Simulation summary

At the HISS level, a V<sub>P</sub> center in zinc-blende gallium monophosphide (spin state with total moment 1 μB for defect charge +2 and 0 μB for defect charge +1) (remark: one charge is never the lowest (negative U); this method missed its lab check) shows a transition level above valence band (+2/+1) of 0.40 eV and a transition level below conduction band (+2/+1) of 2.14 eV.

At the r2SCAN+rVV10 level, the reaction GeH3SiH3(g) → GeH2SiH3* + H* (dissociative adsorption) at neighbouring atoms of two dimers in one row (bare Si and bare Si) on hydrogen-passivated (2×1) reconstruction of the silicon (001) surface, outside the reaction site (2.36 nm² supercell) shows a Ge-Si distance at the transition state (a bond that the reaction forms) of 3.45 Å, a H-Si distance at the transition state (a bond that the reaction forms) of 1.71 Å, a Ge-H distance at the transition state (a bond that the reaction breaks) of 1.72 Å and a lower bound on the transition state's imaginary frequency of 24 cm-1.